The (10-10) surface of NiAs-type NiBi [P63/mmc] (14.5 Å film) was studied in MACE-MPA-0 (machine-learned potential), where its γ_surf equals 0.70 J m⁻².
Within revPBE, the (110) facet of B2 YAu [#221] (12.7 Å thick) (remark: doubtful: it includes the strain energy of another functional's geometry) is found to have a γ_surf of 0.95 J m⁻².
The (100) facet of ordered Zr0.5Ti0.5O2 [#12] (10.1 Å thick) was studied in DFT-PBE (remark: doubtful: it includes the strain energy of another functional's geometry), where its γ_surf equals 1.04 J m⁻².
Within DFT-PBE, the (10-10) facet of wurtzite BN (13.3 Å thick) is found to have a γ_surf of 1.95 J m⁻².
The (110) facet of Ru2Pt2NiAl5 [#99] (8.7 Å thick) was studied in DFT-PBE, where its γ_surf equals 1.52 J m⁻².
Within DFT-PBEsol, the (010) surface of FeTi2S2Se2 [C2/m] (8.4 Å film) (remark: doubtful) is found to have a γ_surf of 1.04 J m⁻².
Within DFT-PBE, the (100) facet of PtPdGeSi [#31] (3.6 Å thick) is found to have a γ_surf of 0.90 J m⁻².
The (100) facet of Ag2PdSn [#59] (4.7 Å thick) was studied in DFT-PBEsol, where its γ_surf equals 0.93 J m⁻².